LaAuSn in P63mc, (10-12) slab, terminated by half a plane of Au over Sn | r2SCAN | work function φ: 3.91 eV